* Ca(N3)2 (Fddd): HSE phonon thermal conductivity along a at room temperature from the BTE with HSE06 force constants 2.50 W m-1 K-1, κL along b at room temperature (BTE, HSE06) 2.41 W m-1 K-1, phonon thermal conductivity along c at room temperature from Boltzmann transport calculations with the HSE06 hybrid functional 1.42 W m-1 K-1, cutoff MFP giving half of the total lattice thermal conductivity at room temperature by the BTE with the HSE06 hybrid functional 4.7 nm, κL,avg (300 K, isotopically pure, BTE, HSE06) 2.11 W m-1 K-1, four-phonon scattering fraction for heat-carrying phonons at room temperature (BTE, HSE06) 30.2 %
* ordered Mg0.5Cd0.25Zn0.25Se (No. 121): HSE phonon thermal conductivity along a at room temperature from the BTE with HSE06 force constants 8.54 W m-1 K-1, κL along b at room temperature (BTE, HSE06) 8.54 W m-1 K-1, phonon thermal conductivity along c at room temperature from Boltzmann transport calculations with the HSE06 hybrid functional 6.83 W m-1 K-1, cutoff MFP giving half of the total lattice thermal conductivity at room temperature by the BTE with the HSE06 hybrid functional 118.5 nm, κL,avg (300 K, isotopically pure, BTE, HSE06) 8.29 W m-1 K-1, four-phonon scattering fraction for heat-carrying phonons at room temperature (BTE, HSE06) 15.2 %